Calculated properties

## F/NH-terminated a-Si<sub>3</sub>N<sub>4</sub> (4.3 F/nm², 4.3 NH/nm²), etch step H(g) → H (on the site's neighbour N), with the surface's Si-N parted (the first reaction of H• near the Si-N back bond of (*N)2SiF2; once the site has reacted with 1 HF), near the site: one N that starts bonded to Si at 1.72, Si at 1.74 and Si at 1.77 Å, 1.16 nm² cell
r2SCAN+rVV10 results
remark: not checked against measurements; one patch of a glass that a learned potential made; one site of one small amorphous model; the surface is metastable, as it has a lower form
E<sub>ads</sub> of the reactant (negative if bound): -0.11 eV

## clean (110) face of AlAs, reaction Ga(C2H5)3(g) → Ga(C2H5)2* + C2H5* (dissociative adsorption; Ga(C2H5)2 goes to the As atom and C2H5 to the Al atom) at two bonded surface atoms (bare Al and bare As), surface supercell of 1.36 nm²
r2SCAN+rVV10 results
remark: not checked against measurements
reactant adsorption energy (negative if bound): -1.57 eV
E<sub>rxn</sub> (product vs. separated reactants): -1.90 eV

## (2×1) Si(100) with one chlorine atom chemisorbed on each atom of the surface dimers, etch step (*Si)2(*SiCl)CCl + Cl2(g) → (*Si)2CCl2 + *SiCl2 (Cl2 breaking the C-Si dimer bond; C in place of the reacting Si atom), in-plane cell area of 1.18 nm²
r2SCAN+rVV10 results
remark: not checked against measurements
E<sub>ads</sub> of the reactant (negative if bound): -0.19 eV
energy of reaction (infinitely separated reactants to product): -1.28 eV

## α-cristobalite SiO<sub>2</sub>(101) with a single-silanol density of 4.9 nm⁻², reaction O-WF5* + HCOOH → O-WF4(O2CH)* + HF (co-reactant's ligand exchange; following O-H* + WF6 → O-WF5* + HF; the grafted W is bonded to one O of the surface), simulation cell of area 1.63 nm²
HSE06-D3(BJ)//r2SCAN+rVV10 results
remark: not checked against measurements
E<sub>ads</sub> before reaction (negative = bound): -0.83 eV
final-state energy with the by-product desorbed, referenced to the isolated reactants: 0.32 eV
reaction energy from separated reactants to separated products at the most favorable site found: 0.28 eV
ΔE (separated reactants → adsorbed products, before desorption): -0.22 eV
ΔE for desorption of the volatile product: 0.54 eV

## (2×1) Ge(100) with one hydrogen atom chemisorbed on each atom of the surface dimers, etch step (*Ge)2(*GeH)GeCl + HCl(g) → (*Ge)2GeCl2 + *GeH2 (HCl breaking the Ge-Ge dimer bond), in-plane cell area of 1.28 nm²
rev-vdW-DF2//r2SCAN+rVV10 results
remark: not checked against measurements
E<sub>ads</sub> of the reactant (negative if bound): -0.28 eV
energy of reaction (infinitely separated reactants to product): -0.08 eV
ΔE<sub>rxn</sub> (separated reactants → product, best site found): -0.42 eV

## clean GaAs(110), reaction PH3(g) → PH2* + H* (dissociative adsorption; PH2 goes to the Ga atom and H to the As atom) at two top atoms that face each other across a trough (bare Ga and bare As), 1.35 nm² cell
rev-vdW-DF2//r2SCAN+rVV10 results
remark: not checked against measurements
reactant adsorption energy (negative if bound): -0.65 eV
E<sub>rxn</sub> (product vs. separated reactants): -0.16 eV

## bare GeO<sub>2</sub> rutile (110), etch step *GeF3 + HF(g) → *GeF3-F + H (on 1 O) (HF splitting its H-F bond; once the site has reacted with 3 HF), in-plane cell area of 1.07 nm²
rev-vdW-DF2//r2SCAN+rVV10 results
remark: not checked against measurements; sensitive to the slab's thickness
E<sub>ads</sub> of the reactant (negative if bound): -0.45 eV
energy of reaction (infinitely separated reactants to product): -1.06 eV

## amorphous Al<sub>2</sub>O<sub>3</sub> with 7.2×10¹⁴ OH/cm², reaction O-H* + AlMe3 → O-AlMe2* + CH4 (first ligand exchange), surface supercell of 1.11 nm²
rev-vdW-DF2//r2SCAN+rVV10 results
remark: not checked against measurements; one patch of a glass that a learned potential made
reactant adsorption energy (negative if bound): -1.62 eV
energy change on going from the separated reactants to the separated products: -3.10 eV
reaction energy ΔE, separated reactants → adsorbed products (before desorption): -3.29 eV
energy cost of desorbing the gaseous product from the surface: 0.19 eV